Simulation summary

- amorphous In-Ga-Zn oxide (In:Ga:Zn = 3:1:1), O atom (bonded to 4 In; 3.32 Å from the defect) at an O vacancy with one H 4.0 Å away (charge -1; as H on metal; the missing O was bonded to 2 In and 2 Zn; the metals nearest to the vacant site are Ga at 1.6 Å, In at 1.6 Å, Zn at 2.1 Å, Ga at 3.2 Å and Zn at 3.4 Å): LAK on r2SCAN geometries (remark: such values missed their lab check; a learned potential made the glass; it may ionize in a larger cell; metals trap two of the electrons, and in HSE06 such forms are almost never as stable as charge +1) ¹⁷O NMR quadrupolar coupling parameter C_Q -1.95 MHz
- amorphous indium gallium zinc oxide with an atomic ratio of In:Ga:Zn = 1:3:2, O atom (neighbours Ga at 1.80 Å (which has 5 O), Zn at 2.00 Å (5 O), In at 2.12 Å (5 O); 3.04 Å from the defect) at an O vacancy (charge +2; the missing O was bonded to 2 Ga and 1 Zn; nearest metals Ga at 1.9 Å, Zn at 2.1 Å, Ga at 2.6 Å, Ga at 3.2 Å and Zn at 3.3 Å): r2SCAN (remark: such values missed their lab check; a learned potential made the glass) ¹⁷O NMR quadrupolar coupling parameter C_Q 6.12 MHz, quadrupole asymmetry parameter η 0.67
- amorphous indium gallium zinc oxide with an atomic ratio of In:Ga:Zn = 1:3:6, O atom (bonded to 1 Ga and 3 Zn; 3.33 Å from the defect) at interstitial H (charge +1; as a hydroxyl; nearest metals Zn at 2.2 Å, Zn at 2.4 Å, Ga at 2.4 Å, In at 2.7 Å and Zn at 2.8 Å): LAK on r2SCAN geometries (remark: such values missed their lab check; a learned potential made the glass) ¹⁷O NMR quadrupolar coupling parameter C_Q -2.36 MHz
- amorphous In-Ga oxide (In:Ga = 1:5), O atom (bonded to 1 In and 2 Ga; 3.00 Å from the defect) at interstitial H (charge -1; as a hydroxyl; nearest metals Ga at 2.4 Å, In at 2.6 Å, Ga at 2.6 Å, Ga at 2.9 Å and In at 3.2 Å): HSE06 on r2SCAN geometries (remark: such values missed their lab check; a learned potential made the glass; metals trap two of the electrons, and in HSE06 such forms are almost never as stable as charge +1; includes a lasting rearrangement of the glass) ¹⁷O NMR quadrupolar coupling parameter C_Q 5.77 MHz
- amorphous In-Ga-Zn oxide (In:Ga:Zn = 5:1:3), O atom (bonded to 2 In and 2 Zn; 3.23 Å from the defect) at interstitial H (charge -1; as H on metal; nearest metals In at 1.8 Å, In at 1.9 Å, Zn at 2.7 Å, Zn at 3.4 Å and In at 3.4 Å): HSE06 on r2SCAN geometries (remark: such values missed their lab check; a learned potential made the glass; usually not the lowest form at this charge; includes a lasting rearrangement of the glass; the sign means little, as η is near 1) ¹⁷O NMR quadrupolar coupling parameter C_Q 2.43 MHz
- low-density amorphous structure of InGaZnO4 at 5.24 grams per cubic centimetre, O atom (bonded to 2 In and 1 Ga; 2.99 Å from the defect) at an O vacancy (charge +2; the missing O was bonded to 1 In and 2 Ga; nearest metals Ga at 2.0 Å, In at 2.6 Å, Zn at 2.8 Å, Ga at 2.8 Å and Ga at 3.2 Å): r2SCAN (remark: such values missed their lab check; a learned potential made the glass; includes a lasting rearrangement of the glass) ¹⁷O NMR quadrupolar coupling parameter C_Q 3.81 MHz, quadrupole asymmetry parameter η 0.82
- amorphous Ga-Zn oxide (Ga:Zn = 1:2), O atom (bonded to 3 Ga; 3.96 Å from the defect) at interstitial H (charge -1; as a hydroxyl; nearest metals Zn at 2.4 Å, Zn at 2.4 Å, Zn at 2.4 Å, Zn at 2.7 Å and Ga at 2.9 Å): HSE06 on r2SCAN geometries (remark: such values missed their lab check; a learned potential made the glass; it may ionize in a larger cell; metals trap two of the electrons, and in HSE06 such forms are almost never as stable as charge +1; includes a lasting rearrangement of the glass) ¹⁷O NMR quadrupolar coupling parameter C_Q 4.73 MHz
- amorphous indium gallium zinc oxide with an atomic ratio of In:Ga:Zn = 3:2:1, O atom (bonded to 2 In, 1 Ga and 1 Zn; 3.94 Å from the defect) at an O vacancy holding one H (charge -1; as H on metal; the missing O was bonded to 2 In, 1 Ga and 1 Zn; nearest metals Ga at 1.9 Å, Zn at 2.1 Å, In at 2.2 Å, In at 2.4 Å and In at 3.6 Å): r2SCAN (remark: such values missed their lab check; a learned potential made the glass; it may ionize in a larger cell; metals trap two of the electrons, and in HSE06 such forms are almost never as stable as charge +1) ¹⁷O NMR quadrupolar coupling parameter C_Q -4.31 MHz, quadrupole asymmetry parameter η 0.36
- amorphous In-Ga-Zn oxide (In:Ga:Zn = 1:4:1), O atom (bonded to 2 Ga and 1 Zn; 2.67 Å from the defect) at an O vacancy holding one H (charge -1; as H on metal; the missing O was bonded to 1 In, 1 Ga and 1 Zn; nearest metals Ga at 1.5 Å, In at 1.8 Å, Zn at 2.3 Å, In at 3.4 Å and Ga at 3.6 Å): r2SCAN (remark: such values missed their lab check; a learned potential made the glass; metals trap two of the electrons, and in HSE06 such forms are almost never as stable as charge +1) ¹⁷O NMR quadrupolar coupling parameter C_Q 5.23 MHz, quadrupole asymmetry parameter η 0.47
- gallium zinc oxide (amorphous, 2 Ga per 1 Zn), O atom (bonded to 2 Ga and 1 Zn; 2.76 Å from the defect) (the lower in coupling of 2 such) at an O vacancy holding one H (charge -1; as H on metal; the missing O was bonded to 2 Ga and 1 Zn; nearest metals Zn at 1.8 Å, Ga at 1.8 Å, Ga at 2.4 Å, Ga at 3.0 Å and Ga at 3.2 Å): LAK on r2SCAN geometries (remark: such values missed their lab check; a learned potential made the glass; it may ionize in a larger cell; metals trap two of the electrons) ¹⁷O NMR quadrupolar coupling parameter C_Q 3.79 MHz
- indium zinc oxide (amorphous, 1 In per 2 Zn), O atom (bonded to 4 In at 2.08 to 2.35 Å), non-defective cell, melt-quench realization 5: LAK on r2SCAN geometries (remark: such values missed their lab check; a learned potential made the glass) ¹⁷O NMR quadrupolar coupling parameter C_Q -2.06 MHz
- amorphous indium gallium zinc oxide with an atomic ratio of In:Ga:Zn = 2:1:3, O atom (bonded to 2 Ga and 1 Zn; 3.08 Å from the defect) at interstitial H (charge -1; as a hydroxyl; nearest metals Zn at 2.3 Å, Zn at 2.4 Å, Ga at 2.7 Å, Zn at 2.9 Å and Ga at 3.0 Å): HSE06 on r2SCAN geometries (remark: such values missed their lab check; a learned potential made the glass; it may ionize in a larger cell; metals trap two of the electrons, and in HSE06 such forms are almost never as stable as charge +1) ¹⁷O NMR quadrupolar coupling parameter C_Q 5.63 MHz
- amorphous In-Zn oxide (In:Zn = 1:3), O atom (bonded to 1 In and 3 Zn; 3.41 Å from the defect) at interstitial H (charge -1; as a hydroxyl; nearest metals Zn at 2.5 Å, Zn at 2.6 Å, Zn at 2.7 Å, Zn at 2.7 Å and Zn at 2.8 Å): LAK on r2SCAN geometries (remark: such values missed their lab check; a learned potential made the glass; it may ionize in a larger cell; metals trap two of the electrons, and in HSE06 such forms are almost never as stable as charge +1; includes a lasting rearrangement of the glass; the sign means little, as η is near 1) ¹⁷O NMR quadrupolar coupling parameter C_Q 1.80 MHz
- amorphous indium gallium zinc oxide with an atomic ratio of In:Ga:Zn = 2:1:2, O atom (bonded to 1 In, 1 Ga and 1 Zn; 3.28 Å from the defect) at an O vacancy (charge 0; the missing O was bonded to 2 In, 1 Ga and 1 Zn; nearest metals Zn at 1.5 Å, Ga at 1.6 Å, In at 2.7 Å, In at 2.7 Å and Zn at 3.2 Å): LAK on r2SCAN geometries (remark: such values missed their lab check; a learned potential made the glass; the sign means little, as η is near 1) ¹⁷O NMR quadrupolar coupling parameter C_Q -4.03 MHz
- gallium zinc oxide (amorphous, 1 Ga per 1 Zn), O atom (bonded to 1 Ga and 2 Zn; 3.89 Å from the defect) at interstitial H (charge +1; as a hydroxyl; nearest metals Zn at 2.3 Å, Zn at 2.3 Å, Ga at 2.4 Å, Zn at 2.5 Å and Ga at 3.0 Å): HSE06 on r2SCAN geometries (remark: such values missed their lab check; a learned potential made the glass) ¹⁷O NMR quadrupolar coupling parameter C_Q 3.84 MHz
- gallium zinc oxide (amorphous, 5 Ga per 1 Zn), O atom (bonded to 3 Ga; 3.53 Å from the defect) (the lower in coupling of 2 such) at interstitial H (charge -1; as a hydroxyl; nearest metals Ga at 2.4 Å, Ga at 2.6 Å, Ga at 2.7 Å, Zn at 3.0 Å and Ga at 3.2 Å): LAK on r2SCAN geometries (remark: such values missed their lab check; a learned potential made the glass; metals trap two of the electrons) ¹⁷O NMR quadrupolar coupling parameter C_Q 4.51 MHz